## Y3Cu3Sb4 (I-43d, No. 220)
evGW0 results
computed band gap: 0.76 eV

## ZrTi5O12 (Cm), (001) surface, on: cation
r2SCAN results
ΔE_ads(NH3) at a metal/metalloid cation site: -1.15 eV

## B2 nickel monoaluminide, H_{i}
r2SCAN results
H binding energy (one added atom): -0.77 eV
volume occupied by a single inserted H atom: 3.3 Å³
total magnetic moment of the cell with one extra H atom relative to the pristine cell: 0.00 μ_B

## Sr10O4(AsO3)3(AsO4) (P1, No. 1), (110)-oriented surface
r2SCAN results
remark: may be polar
surface energy per unit area: 0.75 J/m²